DFT results

TASK predicts that O-vacancy defect near the interface of an amorphous Y$_2$O$_3$ film on amorphous SiO$_2$ (0.2 Å into the amorphous SiO2 from interface 1, at a site bonded to 2 Si + 1 Y) (remark: one site in one model; a metastable level in HSE06; the same calculation in HSE06 missed its lab check) has a transition level above valence band of amorphous Y2O3 (+1/0) of 0.04 eV.